Computed values

With DFT (PBEsol), we obtain for the band of the C-C stretch of CH bonded to two C and Ru (mixed with the bend of CH bonded to two C and Ru; the higher in wavenumber of 2 such; 2 modes per cell) at the reacting site before the step O-Ru(C5H5)* + HCOOH → O-Ru(O2CH)* + CpH (earlier: RuCp2 binds at O-H and loses Cp as CpH) on SiO2(101) (α-cristobalite, 4.9 single silanols/nm²) (computational cell 1.6 nm² in area) a mean bond distance of the stretching bonds of 1.440 angstrom. With DFT (PBEsol), we obtain for the band of the antisymmetric Hf-O stretch of OH bonded to two Hf (one mode per cell) at the reacting site before the step O-H* + O-HfCl3* → (O)2HfCl2* + HCl (earlier: HfCl4 binds at O-H and loses Cl as HCl) on amorphous HfO2 surface with 6.7 OH groups per nm² (computational cell 1.2 nm² in area) (remark: one small patch, and a learned potential made the glass) a mean bond distance of the stretching bonds of 2.116 angstrom. Calculations on the band of the O-H stretch of OH bonded to Ga (one mode per cell) at the reacting site before the step O-SiH2(NEt2)* + H2O → O-SiH2(OH)* + HNEt2 (earlier: SiH2(NEt2)2 binds at O-H and loses NEt2 as HNEt2) on amorphous InGaZnO4 with 6.9 OH per nm² (1.2 nm² cell) with r²SCAN+rVV10 (remark: one small patch, and a learned potential made the glass) yield a mean bond distance of the stretching bonds of 0.963 angstrom and a Cartesian force constant of the bonded pair projected onto the bond axis of 49.8 eV/Å². With r²SCAN+rVV10, we obtain for the band of the C-C stretch of C bonded to three C and Ru (mixed with the antisymmetric deformation of CH3 bonded to C; one mode per cell) at the reacting site after the step Ru(dmbd)(CO)3 → Ru(dmbd)(CO)2* + CO (dmbd = 2,3-dimethylbutadiene) on β-Si3N4(0001) functionalized with NH2 at 6.0/nm² and NH at 6.0/nm² (computational cell 1.5 nm² in area) (remark: the product may have lower forms) a mean bond distance of the stretching bonds of 1.417 angstrom, a Cartesian force constant of the bonded pair projected onto the bond axis of 29.2 eV/Å² and a weight of the assigned motion in the band of 33 %. With r²SCAN+rVV10, we obtain for the band of the Si-O stretch of O bonded to three Al and Si (mixed with the symmetric Al-O stretch of O bonded to three Al and Si; one mode per cell) at the reacting site after the step SiMe3(NMe2) → SiMe3* + NMe2* on bare α-Al2O3(0001) (1.4 nm² cell) (remark: other bonds also changed, which the equation doesn't show; the product may have lower forms) a mean bond distance of the stretching bonds of 1.769 angstrom and a Cartesian force constant of the bonded pair projected onto the bond axis of 9.1 eV/Å². Calculations on the band of the symmetric Ge-H stretch of GeH3 bonded to Ge (one mode per cell) at the reacting site after the step Ge2H6(g) → Ge2H5* + H* (at the two atoms of one dimer (bare Si and bare Si)) on otherwise H-passivated Si(001)-(2×1) surface (computational cell 2.4 nm² in area) with rev-vdW-DF2 (remark: the product may have lower forms) yield a mean bond distance of the stretching bonds of 1.541 angstrom. With DFT (PBEsol), we obtain for the band of the Ru-O stretch of O bonded to C and three Ru (2 modes per cell) at the reacting site after the step MeOH → OMe* + H* (MeOH dissociates at a bond to H) on Ru(0001), with a quarter layer of O in hcp hollows (2×2) (computational cell 1.0 nm² in area) (remark: the product may have lower forms) a mean bond distance of the stretching bonds of 2.127 angstrom.